{"compound": "NiPdPt2Co2", "space_group": "C2/m", "system": "ε_biax = -0.5% in the (001) plane", "method": "WC", "net magnetic moment μ [μB/atom]": 0.93}